Computed values

Calculations on BeAu2GeO4 in I-4 with SevenNet-0 (machine-learned potential) yield a largest normal-mode wavenumber at the simulation cell's Brillouin-zone center of 773.1 cm⁻¹.

Calculations on ScRh3B2 in P6/mmm, No. 191 with MS-PBEl yield a formation enthalpy of -0.7 eV per atom.

With DFT (r2SCAN), we obtain for Mg2SeTe in P4/mmm a lattice parameter a of 4.057 Å, a c-axis length of 5.718 Å, a crystallographic density D_x of 4.502 g/cm3 and a mean nearest-neighbor separation of 2.859 Å.

With MACE-MPA-0 (machine-learned potential), we obtain for Ta4ZrNbC2N4 in Cm, No. 8 a bulk modulus B of 256 GPa.

Calculations on Ge2N2O in Cmc2_1, No. 36 (+2% axial strain in the [010] direction) with DFT (PBEsol) yield a frequency of the lowest Γ-point optical mode (negative values denote imaginary frequencies) of 136.9 cm⁻¹, a direction-averaged optical dielectric constant of 4.159 and a direction-averaged n(0) of 2.039. When Ge2N2O (phase not stated) is measured, the refractive index is 1.8 (film, GeO2 layer nitrided by long ammonia anneal).

With DFT (r2SCAN), we obtain for CaCdBr2 in R-3m, No. 166 a frequency of the lowest Γ-point optical mode (negative values denote imaginary frequencies) of 14.36 cm⁻¹, a direction-averaged optical dielectric constant of 4.132, a direction-averaged n(0) of 2.033 and a birefringence (n_e − n_o) of -0.286.

Calculations on GaB3As3Sb in P3m1, No. 156 with BLYP (remark: doubtful: the gap is so narrow that the bands may be crossed or inverted) yield a theoretical VBM–CBM gap of 0.0 eV.

Calculations on ScNiCuZn in F-43m, No. 216 with DFT (r2SCAN) yield a room-temperature resistivity of 22 μΩ-cm.

With DFT (r2SCAN), we obtain for Fe2CoGe in P4/mmm, No. 123 (remark: doubtful) a bulk modulus B of 140 GPa.

Calculations on YLuNi2Sb2 in P-4m2, No. 115 (2/2 superlattice) with PET-OMat-S (machine-learned potential) yield a mean phonon thermal conductivity κ_ph at a temperature of 300 K of 5.139 W m⁻¹ K⁻¹, a κ_lat ⊥ c at 300 K of 5.856 W m⁻¹ K⁻¹, a lattice thermal conductivity in the c direction at 300 K of 3.707 W m⁻¹ K⁻¹ and an isotopically pure lattice thermal conductivity κ_pure at 300 K, averaged over x, y and z of 5.207 W m⁻¹ K⁻¹.

Calculations on La2Ag3NiAl2 in P3m1, No. 156 with DFT (r2SCAN) yield a crystallographic density D_x of 6.769 g/cm3, a mean nearest-neighbor separation of 2.722 Å, a lattice parameter a of 4.509 Å, a c-axis length of 9.948 Å and an average Ag-site bond length (10 nearest neighbors) of 2.953 Å.

With PBEsol+SOC, we obtain for BaFeSO in P21/m a theoretical VBM–CBM gap of 0.2 eV.

With DFT (r2SCAN), we obtain for ordered Ca2Se0.5S2.5 in Cm, No. 8 a frequency of the lowest Γ-point optical mode (negative values denote imaginary frequencies) of 63.70 cm⁻¹, a direction-averaged optical dielectric constant of 6.613 and a direction-averaged n(0) of 2.572.

With DFT (PBEsol), we obtain for Zn2AsBr in P-4m2 (remark: doubtful) a low-frequency dielectric constant of 13.

Calculations on K2NaAuO in P4/mmm, No. 123 with DFT (PBEsol) (remark: doubtful) yield a hole effective mass (harmonic mean over directions) of 1.461 m_0.

With r²SCAN+rVV10, we obtain for BaZnO2 in P3121 (-3% uniaxial strain along [1-100]) an E_strain of 4.302 meV/atom and an applied uniaxial stress (σ > 0 for tension) of -2.754 GPa.